1. Nb₄V₂Si₅ (Ibam, No. 72): r2SCAN+DMFT at 600 K with a fixed double counting, paramagnetic paramagnetic DMFT band gap 0.0 eV, DMFT quasiparticle mass enhancement m*/m_b 1.14, Sommerfeld coefficient γ per formula unit from DMFT 16.8 mJ/(mol K²), largest DMFT instantaneous local moment m_inst along the spin quantisation axis 1.80 Bohr magnetons, largest long-lived local moment along one axis in paramagnetic DMFT 0.15 Bohr magnetons